DFT results

With DD-RSH-CAM, we obtain for Ca6HfSe7S (I4mm) a calculated energy gap of 3.4 eV.
With HSEsol, we obtain for V4NiZn (P4/mmm) a calculated energy gap of 0.0 eV.
With DFT-PBEsol, we obtain for Ag3NbSe4 (P-43m) a calculated energy gap of 1.4 eV.
With DFT-HSE06, we obtain for Ir4Cu3 (R3) (5 GPa) a calculated energy gap of 0.0 eV.